Si–O bond rupture by aqueous H2F3⁻ attack on borosilicate glass modeled as the Si(OH)3–OB(OH)3⁻ cluster, 3 additional explicit water molecules, 1 M etchant, associative mechanism / PBE0-D3(BJ)/SMD//B3LYP-D4 (remark: this method missed its lab check; the change with temperature is unreliable; continuum solvation is poor at so high a charge) / log10 of the Eyring rate per bond in s⁻¹ (80 °C, 1 mol/L of etchant) 4.2
the reaction CCCH2O* → CH2CC* + O* on Ir(100) / harmonic transition-state theory on rev-vdW-DF2 (remark: this method missed its lab check on barriers) / log10 of the forward rate constant in s⁻¹ (200 °C) 5.8 / log10 of the forward rate constant in s⁻¹ (300 °C) 7.2 / log10 of the forward rate constant in s⁻¹ (400 °C) 8.2 / log10 of the backward rate constant in s⁻¹ (300 °C, per site at unit coverages) 2.2